Relaxed structures from a DFT study of OH adsorbed on Mo(110) precovered with 2.7 N(CH3)2 per nm²

They can include metastable forms and reference structures, such as a clean host or a free molecule. Learned potentials proposed many of the starting structures, and made any amorphous part.

A slab (C6H19Mo64N3O), relaxed in rev-vdW-DF2 with the first 32 atoms held:
93
Lattice="10.9074 0 0 -3.6358 10.2836 0 0 0 22.5" pbc="T T F"
Mo 0 0 6
Mo 2.727 0 6
Mo 5.454 0 6
Mo 8.181 0 6
Mo -0.909 2.571 6
Mo 1.818 2.571 6
Mo 4.545 2.571 6
Mo 7.272 2.571 6
Mo -1.818 5.142 6
Mo 0.909 5.142 6
Mo 3.636 5.142 6
Mo 6.363 5.142 6
Mo -2.727 7.713 6
Mo 0 7.713 6
Mo 2.727 7.713 6
Mo 5.454 7.713 6
Mo 0.909 1.285 8.226
Mo 3.636 1.285 8.226
Mo 6.363 1.285 8.226
Mo 9.089 1.285 8.226
Mo 0 3.856 8.226
Mo 2.727 3.856 8.226
Mo 5.454 3.856 8.226
Mo 8.181 3.856 8.226
Mo -0.909 6.427 8.226
Mo 1.818 6.427 8.226
Mo 4.545 6.427 8.226
Mo 7.272 6.427 8.226
Mo -1.818 8.998 8.226
Mo 0.909 8.998 8.226
Mo 3.636 8.998 8.226
Mo 6.363 8.998 8.226
Mo 1.831 2.571 10.444
Mo 9.085 5.149 10.45
Mo -2.709 7.717 10.431
Mo 1.818 10.277 10.44
Mo 2.714 0.007 10.46
Mo 8.156 0.002 10.459
Mo 10.9 0.011 10.48
Mo -0.904 2.557 10.462
Mo 4.563 2.554 10.453
Mo 7.255 2.56 10.486
Mo 0.898 5.146 10.452
Mo 3.652 5.148 10.51
Mo 6.35 5.166 10.487
Mo 0.007 7.704 10.459
Mo 2.732 7.699 10.467
Mo 5.466 7.704 10.475
Mo 8.273 3.833 12.543
Mo 6.379 8.963 12.546
Mo 3.597 1.263 12.561
Mo 2.728 3.812 12.554
Mo 0.023 3.892 12.557
Mo -0.936 6.452 12.608
Mo -1.818 8.955 12.597
Mo 0.912 8.998 12.57
Mo 3.622 9.043 12.573
Mo 0.893 1.222 12.686
Mo 6.435 1.317 12.695
Mo 9.126 1.331 12.713
Mo 4.458 6.425 12.738
Mo 7.291 6.392 12.65
Mo 1.815 6.488 12.697
Mo 5.412 3.761 12.774
O 5.878 5.518 14.074
N -0.42 1.288 14.462
N 5.89 2.447 14.495
N 3.066 6.491 14.488
H 3.937 1.569 14.788
H -0.314 3.418 14.786
H 7.784 3.387 14.849
H 3.071 4.373 14.819
H 3.102 8.624 14.788
H 6.711 9.449 14.799
H 5.861 5.577 15.047
C -0.279 2.458 15.344
C 10.454 0.118 15.357
C 4.826 1.915 15.358
C 6.957 2.892 15.398
C 3.03 5.329 15.382
C 3.092 7.673 15.363
H 0.484 0.03 15.94
H 5.192 1.052 15.947
H 7.4 2.039 15.947
H 0.678 2.42 15.898
H 2.106 5.326 15.99
H 2.188 7.718 16.002
H 3.987 7.662 16.018
H 9.601 0.189 16.061
H 9.802 2.508 16.081
H 4.454 2.688 16.061
H 3.893 5.323 16.084
H 6.569 3.612 16.151

A slab (C6H19Mo64N3O), relaxed in rev-vdW-DF2 with the first 32 atoms held:
93
Lattice="10.9074 0 0 -3.6358 10.2836 0 0 0 22.5" pbc="T T F"
Mo 0 0 6
Mo 2.727 0 6
Mo 5.454 0 6
Mo 8.181 0 6
Mo -0.909 2.571 6
Mo 1.818 2.571 6
Mo 4.545 2.571 6
Mo 7.272 2.571 6
Mo -1.818 5.142 6
Mo 0.909 5.142 6
Mo 3.636 5.142 6
Mo 6.363 5.142 6
Mo -2.727 7.713 6
Mo 0 7.713 6
Mo 2.727 7.713 6
Mo 5.454 7.713 6
Mo 0.909 1.285 8.226
Mo 3.636 1.285 8.226
Mo 6.363 1.285 8.226
Mo 9.089 1.285 8.226
Mo 0 3.856 8.226
Mo 2.727 3.856 8.226
Mo 5.454 3.856 8.226
Mo 8.181 3.856 8.226
Mo -0.909 6.427 8.226
Mo 1.818 6.427 8.226
Mo 4.545 6.427 8.226
Mo 7.272 6.427 8.226
Mo -1.818 8.998 8.226
Mo 0.909 8.998 8.226
Mo 3.636 8.998 8.226
Mo 6.363 8.998 8.226
Mo 2.723 0.002 10.446
Mo 8.158 0.022 10.448
Mo 3.638 5.139 10.445
Mo 0.896 5.164 10.448
Mo 0.008 7.709 10.449
Mo 5.462 0.005 10.486
Mo 10.899 0.016 10.466
Mo -0.908 2.574 10.466
Mo 1.816 2.565 10.478
Mo 4.549 2.555 10.476
Mo 7.27 2.56 10.465
Mo 6.335 5.149 10.454
Mo -1.822 5.156 10.476
Mo -2.717 7.702 10.465
Mo 2.746 7.705 10.467
Mo 5.449 7.713 10.482
Mo 8.101 3.864 12.543
Mo 0.897 8.96 12.544
Mo 6.378 9.028 12.54
Mo 1.009 1.249 12.639
Mo -0.043 3.854 12.641
Mo 2.733 3.868 12.572
Mo 5.406 3.928 12.58
Mo 1.763 6.394 12.565
Mo -1.817 9.048 12.562
Mo 6.403 1.189 12.714
Mo 9.032 1.335 12.653
Mo 3.643 1.368 12.709
Mo -0.924 6.325 12.703
Mo 4.614 6.464 12.698
Mo 7.3 6.499 12.7
Mo 3.601 8.953 12.705
O -0.315 2.149 14.07
N 5.025 1.306 14.445
N -2.254 6.432 14.462
N 4.079 7.683 14.464
H 5.253 3.435 14.77
H 8.426 4.311 14.78
H 2.104 6.87 14.779
H 6.027 8.518 14.804
H -2.077 8.555 14.8
H 1.197 9.477 14.785
H -0.169 2.084 15.03
C 4.925 0.147 15.345
C 5.117 2.482 15.326
C 8.57 5.258 15.345
C 3.016 7.168 15.341
C -2.09 7.591 15.354
C 5.159 8.113 15.364
H 4.193 2.611 15.924
H -1.409 5.13 15.937
H 3.365 6.285 15.907
H -1.144 7.519 15.923
H 5.829 0.054 15.979
H 4.036 0.233 16.001
H 5.981 2.388 16.012
H 7.714 5.353 16.042
H 5.539 7.265 15.969
H 7.98 7.665 16.076
H 2.684 7.939 16.066
H 4.806 8.907 16.052

A slab (C6H19Mo64N3O), relaxed in rev-vdW-DF2 with the first 32 atoms held:
93
Lattice="10.9074 0 0 -3.6358 10.2836 0 0 0 22.5" pbc="T T F"
Mo 0 0 6
Mo 2.727 0 6
Mo 5.454 0 6
Mo 8.181 0 6
Mo -0.909 2.571 6
Mo 1.818 2.571 6
Mo 4.545 2.571 6
Mo 7.272 2.571 6
Mo -1.818 5.142 6
Mo 0.909 5.142 6
Mo 3.636 5.142 6
Mo 6.363 5.142 6
Mo -2.727 7.713 6
Mo 0 7.713 6
Mo 2.727 7.713 6
Mo 5.454 7.713 6
Mo 0.909 1.285 8.226
Mo 3.636 1.285 8.226
Mo 6.363 1.285 8.226
Mo 9.089 1.285 8.226
Mo 0 3.856 8.226
Mo 2.727 3.856 8.226
Mo 5.454 3.856 8.226
Mo 8.181 3.856 8.226
Mo -0.909 6.427 8.226
Mo 1.818 6.427 8.226
Mo 4.545 6.427 8.226
Mo 7.272 6.427 8.226
Mo -1.818 8.998 8.226
Mo 0.909 8.998 8.226
Mo 3.636 8.998 8.226
Mo 6.363 8.998 8.226
Mo 4.549 2.567 10.447
Mo 0.916 5.14 10.445
Mo -0.018 7.719 10.448
Mo 8.171 7.726 10.443
Mo -3.622 10.281 10.446
Mo 1.807 2.58 10.462
Mo 7.245 2.575 10.45
Mo 9.985 2.584 10.486
Mo -1.813 5.131 10.464
Mo 3.654 5.136 10.47
Mo 6.36 5.133 10.469
Mo 2.719 7.722 10.48
Mo 5.436 7.742 10.478
Mo -0.897 10.274 10.462
Mo 1.836 10.258 10.487
Mo 4.559 10.266 10.484
Mo 9.104 1.292 12.522
Mo 1.787 6.409 12.548
Mo -0.901 6.47 12.546
Mo 7.284 6.468 12.54
Mo 0.925 1.254 12.594
Mo 3.633 1.29 12.579
Mo 6.345 1.349 12.576
Mo 2.662 3.828 12.572
Mo -1.824 9.036 12.603
Mo -0.014 3.805 12.692
Mo 5.545 3.878 12.694
Mo 8.209 3.921 12.699
Mo 4.472 6.346 12.66
Mo 6.376 8.949 12.686
Mo 0.916 9.057 12.703
Mo 3.611 8.931 12.811
N 4.976 5.104 14.434
O 5.128 8.888 14.383
N -1.339 3.9 14.456
N 2.162 9.023 14.487
H 5.908 0.866 14.811
H 9.455 1.786 14.794
H 3.027 4.221 14.762
H -1.258 6.035 14.763
H 6.897 6.011 14.766
H 2.049 6.901 14.806
H 5.103 9.68 14.953
C 3.921 4.583 15.317
C -1.214 5.078 15.329
C 6.027 5.609 15.329
C 9.535 2.737 15.36
C 2.127 7.852 15.374
C 2.208 10.194 15.373
H 4.296 3.734 15.92
H -0.259 5.056 15.887
H -0.444 2.662 15.958
H 8.668 2.8 16.048
H 6.42 4.804 15.981
H 3.55 5.366 16.007
H 5.645 6.431 15.963
H 3.051 7.784 15.98
H 1.29 10.266 15.989
H 8.863 5.128 16.06
H 1.253 7.901 16.052
H 3.08 10.138 16.058

A slab (C6H19Mo64N3O), relaxed in rev-vdW-DF2 with the first 32 atoms held:
93
Lattice="10.9074 0 0 -3.6358 10.2836 0 0 0 22.5" pbc="T T F"
Mo 0 0 6
Mo 2.727 0 6
Mo 5.454 0 6
Mo 8.181 0 6
Mo -0.909 2.571 6
Mo 1.818 2.571 6
Mo 4.545 2.571 6
Mo 7.272 2.571 6
Mo -1.818 5.142 6
Mo 0.909 5.142 6
Mo 3.636 5.142 6
Mo 6.363 5.142 6
Mo -2.727 7.713 6
Mo 0 7.713 6
Mo 2.727 7.713 6
Mo 5.454 7.713 6
Mo 0.909 1.285 8.226
Mo 3.636 1.285 8.226
Mo 6.363 1.285 8.226
Mo 9.089 1.285 8.226
Mo 0 3.856 8.226
Mo 2.727 3.856 8.226
Mo 5.454 3.856 8.226
Mo 8.181 3.856 8.226
Mo -0.909 6.427 8.226
Mo 1.818 6.427 8.226
Mo 4.545 6.427 8.226
Mo 7.272 6.427 8.226
Mo -1.818 8.998 8.226
Mo 0.909 8.998 8.226
Mo 3.636 8.998 8.226
Mo 6.363 8.998 8.226
Mo 4.549 2.564 10.439
Mo 0.915 5.138 10.445
Mo -2.727 7.716 10.434
Mo -0.015 7.714 10.448
Mo 10.901 0.003 10.467
Mo 1.803 2.58 10.461
Mo 7.247 2.575 10.453
Mo 9.979 2.593 10.471
Mo -1.811 5.125 10.468
Mo 3.654 5.135 10.464
Mo 6.363 5.135 10.479
Mo 2.723 7.715 10.467
Mo 5.435 7.737 10.473
Mo -0.903 10.273 10.46
Mo 1.827 10.256 10.493
Mo 4.547 10.282 10.493
Mo 1.802 6.405 12.542
Mo -0.91 6.47 12.544
Mo 7.283 6.484 12.538
Mo 0.913 1.282 12.578
Mo 3.623 1.288 12.59
Mo 9.032 1.275 12.602
Mo 6.265 1.403 12.581
Mo 2.677 3.837 12.568
Mo -1.805 9.037 12.605
Mo 6.429 8.957 12.618
Mo -0.013 3.806 12.698
Mo 5.532 3.899 12.694
Mo 8.239 3.869 12.716
Mo 4.47 6.401 12.697
Mo 0.926 9.066 12.706
Mo 3.605 8.861 12.799
O 5.136 9.876 14.056
N 4.981 5.12 14.447
N -1.299 3.985 14.478
N 2.2 8.998 14.496
H -1.325 6.146 14.688
H 6.206 0.822 14.793
H 3.014 4.277 14.762
H 6.901 6.015 14.798
H 1.942 6.897 14.843
H 9.638 1.903 14.932
H 5.282 9.802 15.016
C 3.923 4.59 15.322
C -1.199 5.21 15.284
C 6.057 5.555 15.35
C 9.638 2.876 15.45
C 2.037 7.851 15.4
C 2.301 10.185 15.355
H -0.226 5.263 15.807
H 4.979 0.117 15.866
H 4.283 3.712 15.89
H 6.471 4.703 15.925
H 8.902 5.258 16.043
H 3.578 5.358 16.043
H 1.125 7.966 16.019
H -0.351 2.914 16.068
H 8.759 2.924 16.123
H 5.684 6.315 16.067
H 2.911 7.743 16.074
H 3.085 10.045 16.13

A slab (C6H19Mo64N3O), relaxed in rev-vdW-DF2 with the first 32 atoms held:
93
Lattice="10.9074 0 0 -3.6358 10.2836 0 0 0 22.5" pbc="T T F"
Mo 0 0 6
Mo 2.727 0 6
Mo 5.454 0 6
Mo 8.181 0 6
Mo -0.909 2.571 6
Mo 1.818 2.571 6
Mo 4.545 2.571 6
Mo 7.272 2.571 6
Mo -1.818 5.142 6
Mo 0.909 5.142 6
Mo 3.636 5.142 6
Mo 6.363 5.142 6
Mo -2.727 7.713 6
Mo 0 7.713 6
Mo 2.727 7.713 6
Mo 5.454 7.713 6
Mo 0.909 1.285 8.226
Mo 3.636 1.285 8.226
Mo 6.363 1.285 8.226
Mo 9.089 1.285 8.226
Mo 0 3.856 8.226
Mo 2.727 3.856 8.226
Mo 5.454 3.856 8.226
Mo 8.181 3.856 8.226
Mo -0.909 6.427 8.226
Mo 1.818 6.427 8.226
Mo 4.545 6.427 8.226
Mo 7.272 6.427 8.226
Mo -1.818 8.998 8.226
Mo 0.909 8.998 8.226
Mo 3.636 8.998 8.226
Mo 6.363 8.998 8.226
Mo 5.451 0.005 10.449
Mo 4.551 2.55 10.437
Mo -2.705 7.702 10.444
Mo 0.021 7.707 10.449
Mo 2.719 0.011 10.461
Mo 10.9 0.017 10.469
Mo -0.899 2.554 10.461
Mo 1.838 2.568 10.456
Mo 7.276 2.559 10.459
Mo 0.893 5.157 10.457
Mo 3.638 5.159 10.504
Mo 6.339 5.155 10.491
Mo 9.075 5.172 10.472
Mo 2.733 7.702 10.466
Mo 5.48 7.694 10.475
Mo 4.529 10.282 10.459
Mo 2.737 3.798 12.546
Mo 8.256 3.775 12.543
Mo -1.799 9.003 12.546
Mo 6.374 8.956 12.548
Mo 3.628 1.29 12.615
Mo 6.363 1.327 12.608
Mo 5.515 3.804 12.633
Mo 0.018 3.886 12.55
Mo 0.923 9.018 12.571
Mo 3.637 9.027 12.563
Mo 0.909 1.218 12.698
Mo 9.114 1.34 12.72
Mo -0.917 6.375 12.707
Mo 4.447 6.438 12.748
Mo 1.794 6.491 12.704
Mo 7.299 6.509 12.791
O 5.831 5.448 14.063
N -0.432 1.27 14.456
N 3.046 6.449 14.49
N -2.194 6.456 14.495
H -0.195 3.383 14.786
H 3.127 4.316 14.784
H 8.424 4.353 14.833
H -1.943 8.57 14.816
H 3.036 8.568 14.833
H 6.639 9.437 14.791
H 5.777 5.434 15.036
C -0.309 2.433 15.347
C 10.368 0.108 15.35
C 3.026 5.264 15.355
C 8.618 5.295 15.385
C -2.048 7.62 15.379
C 3.049 7.611 15.392
H 2.085 5.212 15.935
H 0.357 0.014 15.993
H 9.473 0.197 15.997
H 0.582 2.33 15.997
H 9.701 2.545 15.988
H -1.355 5.148 15.958
H -1.142 7.521 16.008
H 2.147 7.619 16.037
H 3.946 7.604 16.045
H 7.979 7.736 16.043
H 3.865 5.274 16.086
H 7.794 5.426 16.121

A slab (C6H18Mo64N3), relaxed in rev-vdW-DF2 with the first 32 atoms held:
91
Lattice="10.9074 0 0 -3.6358 10.2836 0 0 0 22.5" pbc="T T F"
Mo 0 0 6
Mo 2.727 0 6
Mo 5.454 0 6
Mo 8.181 0 6
Mo -0.909 2.571 6
Mo 1.818 2.571 6
Mo 4.545 2.571 6
Mo 7.272 2.571 6
Mo -1.818 5.142 6
Mo 0.909 5.142 6
Mo 3.636 5.142 6
Mo 6.363 5.142 6
Mo -2.727 7.713 6
Mo 0 7.713 6
Mo 2.727 7.713 6
Mo 5.454 7.713 6
Mo 0.909 1.285 8.226
Mo 3.636 1.285 8.226
Mo 6.363 1.285 8.226
Mo 9.089 1.285 8.226
Mo 0 3.856 8.226
Mo 2.727 3.856 8.226
Mo 5.454 3.856 8.226
Mo 8.181 3.856 8.226
Mo -0.909 6.427 8.226
Mo 1.818 6.427 8.226
Mo 4.545 6.427 8.226
Mo 7.272 6.427 8.226
Mo -1.818 8.998 8.226
Mo 0.909 8.998 8.226
Mo 3.636 8.998 8.226
Mo 6.363 8.998 8.226
Mo 3.64 5.138 10.444
Mo 0.01 7.712 10.444
Mo -0.002 0.006 10.451
Mo 2.715 0.005 10.455
Mo 5.461 0.007 10.487
Mo 8.17 0.02 10.455
Mo -0.906 2.571 10.454
Mo 1.825 2.561 10.465
Mo 4.553 2.557 10.483
Mo 7.275 2.565 10.466
Mo 0.897 5.148 10.461
Mo 6.34 5.147 10.461
Mo 9.079 5.153 10.479
Mo -2.72 7.7 10.468
Mo 2.745 7.705 10.466
Mo 5.449 7.709 10.479
Mo 0.896 8.959 12.55
Mo 6.38 9.046 12.549
Mo 0.935 1.313 12.608
Mo 9.056 1.283 12.608
Mo 0.006 3.824 12.596
Mo 8.188 3.809 12.561
Mo 2.728 3.856 12.588
Mo 5.416 3.928 12.578
Mo 1.765 6.399 12.563
Mo -1.808 9.04 12.556
Mo 6.372 1.189 12.707
Mo 3.649 1.356 12.703
Mo -0.935 6.364 12.688
Mo 4.625 6.461 12.696
Mo 7.301 6.486 12.695
Mo 3.591 8.952 12.703
N 5.01 1.301 14.445
N -2.255 6.44 14.452
N 4.068 7.674 14.455
H 5.213 3.433 14.765
H 8.489 4.314 14.791
H 2.095 6.841 14.76
H 5.999 8.543 14.811
H -2.152 8.571 14.777
H 1.187 9.47 14.786
C 4.911 0.142 15.346
C 5.095 2.479 15.325
C 8.601 5.27 15.346
C 3.005 7.146 15.324
C -2.116 7.61 15.335
C 5.139 8.113 15.363
H 4.175 2.597 15.929
H -1.375 5.17 15.936
H 3.358 6.263 15.888
H -1.16 7.573 15.89
H 5.814 0.052 15.982
H 4.021 0.226 15.999
H 5.966 2.396 16.003
H 7.743 5.349 16.043
H 5.531 7.264 15.959
H 2.662 7.911 16.049
H 7.963 7.66 16.07
H 4.771 8.894 16.057
